Sc adatom on free-standing 1L 1H-WS2 with one top-face S atom exchanged for O, at the first-order saddle point of the penetration path by r²SCAN+rVV10 → d_min(Sc–W) 2.46 Å, ΔE_def(sheet) 8.25 eV
a-InGaZnO4, O atom (neighbours Ga at 1.81 Å (which has 3 O), Zn at 1.95 Å (4 O), In at 2.08 Å (6 O); 3.07 Å from the defect) at an O vacancy holding one H (charge 0; as H on metal; the missing O was bonded to 2 Ga and 1 Zn; nearest metals Ga at 1.7 Å, Ga at 1.8 Å, Zn at 2.0 Å, Zn at 3.8 Å and In at 3.8 Å) by LAK on r²SCAN geometries (remark: a learned potential made the glass; it may ionize in a larger cell; this form is never the stable one in HSE06) → spin-up minus spin-down s-electron count in the atomic PAW sphere 0.004 electrons, p-electron spin moment of the atom within its PAW sphere 0.043 electrons
gas-phase abstraction Rh(MeCp)(chd) + OH → Rh(cyclo[CH2CHCHCHCHCH])(MeCp) + H2O, chd: 1,3-cyclohexadiene by ωB97M-V//ωB97X-D3(BJ) (remark: this method missed its lab check on activation energies; part of the path wasn't followed, so the barrier may be higher) → enthalpic barrier at 298 K from infinitely separated reactants along the doublet reaction path -62.8 kJ/mol
amorphous In-Zn-O with In:Zn = 1:1, O atom (neighbours Zn at 1.90 Å (which has 4 O), Zn at 1.91 Å (4 O), Zn at 1.94 Å (4 O), Zn at 2.36 Å (5 O)), no defects, quench #5 by LAK ΔSCF on r²SCAN geometries (remark: not checked against measurements; a learned potential made the glass) → XPS chemical shift ΔEb of the O 1s level relative to its mean in the defect-free film -0.49 eV
Bi2O2Se [I4/mmm], (101)-oriented surface, anti-ThCr2Si2-type structure, 18.6 Å slab, relaxed in the 1×1 cell, cut between atomic planes 1.10 Å apart, with Bi outermost on both sides, for the O atom 0.18 Å below the outermost atom by r2SCAN meta-GGA → outward relaxation relative to the bulk-terminated position -0.02 Å, in-plane displacement from the bulk position 0.38 Å, q_Bader -1.21 e, d_min(O-Bi) 2.153 Å
chlorinated α-Al2O3(0001) bearing 5.1 nm⁻² terminal Cl and 5.1 nm⁻² bridging OH, reaction O-H* + WF6 → O-WF5* + HF (first ligand exchange), periodic cell with a 1.37 nm² cross section by r²SCAN+rVV10 (remark: other bonds change too) → zero-point correction to the activation barrier (from an intermediate) -0.03 eV, ΔE_ZPE of the TS, referenced to infinitely separated reactants -0.01 eV, ΔZPE (separated reactants → separated products) -0.11 eV
reaction CO* → C* + O* on Si-terminated NiSi2(111) precovered with 7.8 CO per nm², simulation cell of 1.15 nm² in the surface plane by r²SCAN+rVV10//rev-vdW-DF2 (remark: the same calculation in rev-vdW-DF2 missed its lab check on clean surfaces' barriers; the layer has a lower arrangement that the search missed; the surface itself rearranges; the layer is metastable) → transition-state energy relative to the gas-phase reactant 1.00 eV, transition-state destabilisation relative to the clean surface, both energies referenced to the gas (positive = less stable) -0.44 eV
CH2OH on Cp-precovered Mo(321) (2.4 Cp/nm²), simulation cell of 1.67 nm² in the surface plane by optB88-vdW//rev-vdW-DF2 (remark: the same calculation in rev-vdW-DF2 missed its lab check on clean surfaces; the layer has a lower arrangement that the search missed) → E_f [CH4(g)/H2O(g)/H2(g) reference] 0.88 eV
tetragonal (P42/nmc) HfO2 with La on 6.25% of the cation sites and compensating vacancies on 1.56% of the O sites, with the dopants filling adjacent cation planes in turn, normal to the polar phase's b axis, stress-free, Hf30La2O63 cell by r2SCAN meta-GGA (remark: not checked against measurements; the tetragonal cell is distorted, and is tetragonal only on average) → smallest pseudocubic lattice constant 5.121 Å, intermediate pseudocubic lattice constant 5.138 Å, longest pseudocubic axis 5.166 Å
(110)-oriented silicon with hydrogen surface termination outside the reaction site, band of the Si-H stretch of SiH bonded to three Si (mixed with the antisymmetric Ge-H stretch of GeH3 bonded to Ge; 2 modes per cell) at the reacting site after the step Ge2H6(g) → GeH3* + GeH3* (at two bonded surface atoms (bare Ge and bare Ge)), lateral cell size 1.3 nm² by r²SCAN+rVV10 (remark: the product may have lower forms) → average interatomic distance in the bonds that stretch 1.492 Å, longitudinal interatomic force constant (Cartesian IFC) of the bond 16.0 eV/Å², fraction of the band's vibrational character from the assigned motion 75 %
MgO, Ga(Mg)-N(O), charge 0, atom: Ga with 1 N at 1.92 Å and 5 O at 2.10 to 2.11 Å, part of the defect by r²SCAN ΔSCF (remark: such values missed their lab check, which had only other elements) → ΔEB(Ga 2p) relative to Ga_Mg (q = +1) -0.91 eV, initial-state term of ΔEB(Ga 2p) (reference: Ga on the Mg site, defect charge +1) -0.75 eV, final-state contribution to the Ga 2p core-level shift relative to Ga on the Mg site in charge state +1 -0.16 eV
neutral Mo–O bond hydrolysis in MoO2(OH)–OMoO2OH (MoO3 cluster model) in water, model with 2 extra explicit waters, bond hydrolysis in pure water by r²SCAN-D4/SMD//B3LYP-D4 (remark: this method missed its lab check; the change with temperature is unreliable; the metal has fewer neighbors than in many solids, so may react far more easily than its film; the metal may hold too few waters; ωB97M-V's barriers on metals are below measured ones; forms with a further bridge, which can be much lower, were left out) → log₁₀(k_TST/s⁻¹) per bond (pure H₂O, 80 °C) 7.7, log₁₀(k_TST/s⁻¹) per bond (pure H₂O, 160 °C) 7.5
a free-standing (100) film of 6 cation layers cut from antipolar orthorhombic (Pbca) HfO2, indexed on a 10.0 × 5.2 × 5.0 Å cell, at -3% biaxial strain, bare by r²SCAN+rVV10 (remark: not checked against measurements; it may have no barrier to the lower form; only metastable) → E_rel with respect to the lowest minimum located for this film 122 meV per cation, magnitude of the vacuum-level step across the film 0.05 eV
GaN, In(Ga)-Mn(Ga), charge -1, spin 5/2, about Cs symmetry, nucleus: Ga with 4 N at 1.90 to 1.96 Å, 3.16 Å from the atom with the most spin, mean of 2 alike by DD-PBE0 on HSE06 geometries (remark: the isotropic part lacks core polarization) → A_iso(⁶⁹Ga) 8.61 MHz, anisotropic part (A∥ − a_iso)/2 of the ⁶⁹Ga hyperfine interaction 0.56 MHz
gas-phase ligand exchange Ir(hfac)(CO)2 + BH3 → IrH(CO)2 + BH2OC(CF3)(CHC(CF3)(O)), hfac: hexafluoroacetylacetonate by PW6B95-D3(BJ)//ωB97X-D3(BJ) (remark: not checked against measurements) → ΔHTS (298 K, singlet, step 2 of 2, vs. separated reactants) -37.4 kJ/mol
bare (10-10) face of beta-Si3N4, Hf atom (bonded to 4 N, and to N of the surface) of intact adsorbed Hf(NMe2)4, adsorbed at a surface density of 0.76 × 10¹⁴ per cm² by PBEsol ΔSCF on r²SCAN+rVV10 geometries (remark: not checked against measurements; at best metastable, as a reacted form is lower; a bond of the surface opens; less sure, as electrons probably drifted into a level that the hole pulls down; less sure for a transition metal in a compound) → Hf 4f7/2 chemical shift ΔEB relative to Hf with 4 N nearest neighbours in Hf(NMe2)4 vapour 2.38 eV
the second transition state in the aqueous oxidation of the Si-Si bond of Si(OH)-Si at a corner of a ten-atom cage cut from silicon and capped with H, as on a (111) face (a cluster model of silicon) by H2O2 with F⁻, 3 further explicit waters, etchant at 1 mol/L, its parts already together, multistep oxidation; at this point: Si-O forms, Si-Si breaks, O-O breaks and H transfer by ωB97M-V/SMD//B3LYP-D4 → WBI of the Si–Si bond to the leaving group 0.62, IAO net charge q(Si) of the central atom 0.80 e, q_IAO(leaving Si) 0.12 e
amorphous 4:1:1 indium-gallium-zinc oxide, H atom (neighbours In at 1.78 Å (which has 5 O), In at 2.10 Å (4 O); nearest O at 2.66 and 2.69 Å; H at 2.16 Å) at an O vacancy holding two H (charge 0; as two H on metals; the missing O was bonded to 3 In; nearest metals In at 2.1 Å, In at 2.2 Å, In at 2.2 Å, In at 3.0 Å and In at 3.4 Å) by HSE06 on r²SCAN geometries (remark: such values missed their lab check, which had only other elements; a learned potential made the glass) → NQCC C_Q for ²H 0.074 MHz, asymmetry ηQ of the quadrupole coupling tensor 0.07
amorphous In-Ga-O with In:Ga = 1:1, O atom (bonded to 2 In and 1 Ga at 1.82 to 2.12 Å), no defects, quench #7 by r²SCAN with semicore states (remark: such values missed their lab check; a learned potential made the glass) → ¹⁷O C_Q 4.79 MHz
amorphous 1:4:1 indium-gallium-zinc oxide, O atom (bonded to 1 In, 1 Ga and 1 Zn at 1.83 to 2.00 Å), no defects, quench #7 by LAK on r²SCAN geometries (remark: such values missed their lab check; a learned potential made the glass) → ¹⁷O C_Q 5.33 MHz
reaction Cu(dmap)* → Cu(CH3N(CH3)CH2C(CH3)O)* + H* on Al/Cu-terminated θ-CuAl2(101), dmap: 1-dimethylamino-2-propoxide by r²SCAN+rVV10//rev-vdW-DF2 (remark: the same calculation in rev-vdW-DF2 missed its lab check; the barrier may be too low, as DFT didn't follow the whole path) → forward activation barrier from the adsorbed reactant 1.82 eV
bare Si0.5Ge0.5(100) slab with surface dimers buckled in a p(2 × 2) pattern, F atom (in F5W; bonded to W; F-W 1.85 Å; one of 3 alike) of reacted WF6 (split into F5W (on Ge and Si) and F (on Si)), adsorbed at a surface density of 0.82 × 10¹⁴ per cm² by r²SCAN ΔSCF on r²SCAN+rVV10 geometries (remark: not checked against measurements; one random arrangement of the alloy; other products may be lower; less sure, as electrons probably drifted into a level that the hole pulls down) → EB(F 1s) − EB(F 1s, F bonded to W in WF6 gas) -3.37 eV, final-state relaxation contribution to the F 1s chemical shift from fluorine bonded to tungsten in the free WF6 molecule -2.68 eV
β-Ga2O3 [C2/m], Ir(Ga), Ga site with O coordination number 6 and average bond distance 2.00 Å, supercell moment 2 μB for charge +2, 1 μB for charge +1 by HISS (remark: the host also self-traps holes; such values missed their lab check) → vertical PL energy, valence band hole captured by the defect at q = +1 0.57 eV, vertical optical ionization energy, hole to the valence band, initial charge state +2 2.28 eV
reaction CNH2* → CNH* + H* on Al-terminated D023-ZrAl3(110) by RPBE//rev-vdW-DF2 (remark: not checked against measurements) → surface reaction energy ΔE, each adsorbate in its own cell 0.42 eV